Computed values

Calculations on ScZr8 (space group P6/mmm) with MACE-MPA-0 (machine-learned potential) yield a bulk modulus K of 90 GPa.
With DFT-PBEsol, we obtain for Sc2TaPO8 (space group Cmmm) (at 6 GPa) a m_e* of 1.00 mₑ.
Calculations on MgHgS2 (space group Pmc21) with DFT (LDA) (remark: doubtful: it includes the strain energy of another functional's geometry) yield a ΔH_f of -0.86 eV per atom.
With DFT-HSE06, we obtain for rhombohedral ScZn2SbO6 (space group R3, No. 146) (remark: doubtful) an orientationally averaged effective hole mass (harmonic average) of 3.258 mₑ.